First-principles data

Cl4Sn (space group P21/c, no. 14) by r²SCAN+rVV10 -> average partial charge on tin by Bader partitioning 2.07 e, average partial charge on chlorine by Bader partitioning -0.52 e
MnO7Sr3Ti (space group I4mm, no. 107) by r²SCAN+U -> average partial charge on strontium by Bader partitioning 1.60 e, average partial charge on manganese by Bader partitioning 2.00 e, average partial charge on titanium by Bader partitioning 2.36 e, average partial charge on oxygen by Bader partitioning -1.31 e
C5H7CdCl2N3O3 (space group P-1, no. 2) by r²SCAN+rVV10 -> average partial charge on cadmium by Bader partitioning 1.26 e, average partial charge on carbon by Bader partitioning 0.94 e, average partial charge on oxygen by Bader partitioning -1.26 e, average partial charge on nitrogen by Bader partitioning -1.33 e, average partial charge on hydrogen by Bader partitioning 0.45 e, average partial charge on chlorine by Bader partitioning -0.67 e
BInNi2Rh (space group P4/mmm, no. 123) by r²SCAN -> average partial charge on nickel by Bader partitioning 0.00 e, average partial charge on rhodium by Bader partitioning -0.47 e, average partial charge on indium by Bader partitioning 0.71 e, average partial charge on boron by Bader partitioning -0.23 e
KLi3Pa2Se6 (space group C2/m, no. 12) by r²SCAN+rVV10 -> average partial charge on potassium by Bader partitioning 0.78 e, average partial charge on lithium by Bader partitioning 0.91 e, average partial charge on protactinium by Bader partitioning 2.08 e, average partial charge on selenium by Bader partitioning -1.28 e
GaSi3Ti2 (space group Amm2, no. 38) by r²SCAN -> average partial charge on titanium by Bader partitioning 1.26 e, average partial charge on gallium by Bader partitioning -0.20 e, average partial charge on silicon by Bader partitioning -0.77 e
Zr6CN (space group P-31c) by r²SCAN -> average partial charge on zirconium by Bader partitioning 0.73 e, average partial charge on carbon by Bader partitioning -2.35 e, average partial charge on nitrogen by Bader partitioning -2.01 e
Ga2IrTi5 (space group I4/mmm, no. 139) by r²SCAN -> average partial charge on titanium by Bader partitioning 0.99 e, average partial charge on iridium by Bader partitioning -2.74 e, average partial charge on gallium by Bader partitioning -1.11 e
CsRbMnF5 (space group Pmmm) by r²SCAN+U -> average partial charge on cesium by Bader partitioning 0.93 e, average partial charge on rubidium by Bader partitioning 0.92 e, average partial charge on manganese by Bader partitioning 2.02 e, average partial charge on fluorine by Bader partitioning -0.77 e
CaF4Zn (space group P21/c, no. 14) by r²SCAN -> average partial charge on calcium by Bader partitioning 1.70 e, average partial charge on zinc by Bader partitioning 1.52 e, average partial charge on fluorine by Bader partitioning -0.80 e
La3Zn2Ga (space group P4/mmm) by r²SCAN -> average partial charge on lanthanum by Bader partitioning 1.14 e, average partial charge on zinc by Bader partitioning -1.08 e, average partial charge on gallium by Bader partitioning -1.27 e
Br4Np (space group C2/m, no. 12) by r²SCAN+rVV10 -> average partial charge on neptunium by Bader partitioning 2.13 e, average partial charge on bromine by Bader partitioning -0.53 e
Rh2Th (space group P63/mmc, no. 194) by r²SCAN -> average partial charge on thorium by Bader partitioning 1.64 e, average partial charge on rhodium by Bader partitioning -0.82 e
CeY3Ru3 (space group R3m) by r²SCAN -> average partial charge on cerium by Bader partitioning 0.87 e, average partial charge on yttrium by Bader partitioning 1.44 e, average partial charge on ruthenium by Bader partitioning -1.73 e
C10H14AgNO6S (space group P21, no. 4) by r²SCAN+rVV10 -> average partial charge on silver by Bader partitioning 0.68 e, average partial charge on carbon by Bader partitioning -0.01 e, average partial charge on oxygen by Bader partitioning -1.32 e, average partial charge on nitrogen by Bader partitioning -1.25 e, average partial charge on hydrogen by Bader partitioning 0.37 e, average partial charge on sulfur by Bader partitioning 3.38 e
CuNi5Zn6 (space group Cmmm, no. 65) by r²SCAN -> average partial charge on nickel by Bader partitioning -0.25 e, average partial charge on copper by Bader partitioning -0.10 e, average partial charge on zinc by Bader partitioning 0.22 e